First-principles data

At the r²SCAN on HSE06 geometries level, a nearest-neighbor Zr_{Y}–Si_{Y} pair in cubic Y₂O₃ (charge +1, spin 1/2, on the Y site with 6 O at a mean 2.28 Å and the Y site with 6 O at a mean 2.28 Å, about C1 symmetry, nucleus: Y with 6 O at 2.21 to 2.66 Å, 3.98 Å from the atom with the most spin) (remark: hardly checked against measurements for such a metal; this charge is never the stable one; the isotropic part lacks core polarization) shows a ⁸⁹Y isotropic hyperfine coupling constant of -34.4 MHz and a ⁸⁹Y uniaxial hyperfine constant (A∥ − a_iso)/2 of -3.50 MHz.
At the PBEsol on HSE06 geometries level, a nearest-neighbor Y_{Hf}–Y_{Hf} pair in ferroelectric orthorhombic HfO₂ (charge -1, spin 1/2, about C1 symmetry, nucleus: Y with 8 O at 2.15 to 3.02 Å, part of the defect, 2.38 Å from the atom with the most spin) (remark: this charge is never the stable one; the electron may be partly the host's own; the isotropic part lacks core polarization) shows a ⁸⁹Y isotropic hyperfine coupling constant of 0.90 MHz and a ⁸⁹Y uniaxial hyperfine constant (A∥ − a_iso)/2 of -0.56 MHz.
According to r²SCAN on HSE06 geometries, a nearest-neighbor Y_{Hf}–W_{Hf} pair in ordered Hf₀.₅Zr₀.₅O₂ (space group Pc) (polar orthorhombic phase, Hf and Zr in alternate (001) planes, charge 0, spin 1/2, about C1 symmetry, nucleus: Y with 7 O at 2.15 to 2.36 Å, part of the defect, 3.8 Å from the atom with the most spin) (remark: hardly checked against measurements for such a metal; the isotropic part lacks core polarization) has a ⁸⁹Y isotropic hyperfine coupling constant of -0.03 MHz and a ⁸⁹Y uniaxial hyperfine constant (A∥ − a_iso)/2 of -0.08 MHz.
At the DFT-HSE06 level, a nearest-neighbor Y_{Al}–C_{N} pair in w-AlN (charge 0, spin 1/2, about C3v symmetry, nucleus: Y with 4 N at 2.16 to 2.98 Å and 1 C at 2.22 Å, part of the defect, 2.22 Å from the atom with the most spin) (remark: the isotropic part lacks core polarization) shows a ⁸⁹Y isotropic hyperfine coupling constant of -134 MHz and a ⁸⁹Y uniaxial hyperfine constant (A∥ − a_iso)/2 of -12.4 MHz.